compound & space group & functional & ΔE$_f$ [eV per atom] \\
\hline
V3Ga & Fm-3m & r2SCAN meta-GGA & -0.28 \\
KHgIBr$_2$ & P2$_1$/m & r2SCAN+rVV10 & -1.03 \\
WRh$_2$Cu & I4/mmm & r2SCAN meta-GGA & -0.16 \\
LaYNi$_2$Si$_4$ & Amm2 & r2SCAN meta-GGA & -0.84 \\
MgPt$_2$Zn$_2$ & C2/m & r2SCAN meta-GGA & -0.61 \\
Zr$_4$SnSbN$_2$ & P-6m2 & r2SCAN meta-GGA & -1.22 \\
Co2NiSi2 & P4/mbm & r2SCAN meta-GGA & -0.34 \\
Na2CdPd2O6 & C2/m & r2SCAN meta-GGA & -1.04 \\
ScMo$_5$ & C2/m & r2SCAN meta-GGA & 0.04 \\
Ba2Ir2Al3 & C2/m & r2SCAN meta-GGA & -0.62 \\
MgZr$_2$Pd$_3$ & P4/mmm & r2SCAN meta-GGA & -0.64 \\
RaMn$_3$(PO$_4$)$_3$ & Imma & r2SCAN+U & -2.59 \\
C$_{13}$H$_{10}$INO$_4$ & P-1 & r2SCAN+rVV10 & -0.23 \\
Mg$_5$Ag$_4$Au & P4/mmm & r2SCAN meta-GGA & -0.29 \\
C$_{10}$H$_6$Cl$_6$CuN$_2$ & C2/c & r2SCAN+rVV10 & -0.16 \\
(NF4)(BF4) & Pbcm & r2SCAN+rVV10 & -1.60 \\